First-principles data

DFT (r2SCAN) predicts that Cd2ZnSe3 (Imm2) has a highest principal lattice thermal conductivity (LTC) at 300 K from an r2SCAN phonon BTE calculation of 5.99 W m-1 K-1.
Boltzmann equation in r²SCAN+rVV10, with P's mass set to 75 predicts that rhombohedral BaSn2P2 (barium tin phosphide) (R-3m) (temperature: 300, mass of: P, mass: 75.0) (remark: without scattering by electrons) has a directionally averaged κL at 300 K from the r2SCAN phonon BTE with one element's mass altered of 3.86 W m-1 K-1, a lattice thermal conductivity along the most conductive direction at 300 K (BTE, r2SCAN, atomic mass of one element changed) of 4.34 W m-1 K-1, a lattice thermal conductivity along the least conductive direction at 300 K (BTE, r2SCAN, one element's atomic mass modified) of 2.88 W m-1 K-1, a r2SCAN-BTE phonon thermal conductivity anisotropy factor (highest/lowest direction) at 300 K after changing the atomic mass of one element of 1.51, a direction-averaged κL at 300 K without isotope scattering (r2SCAN phonon BTE, modified atomic mass for one element) of 3.90 W m-1 K-1 and a κph,a (300 K, r2SCAN BTE, modified mass for one atomic species) of 4.34 W m-1 K-1.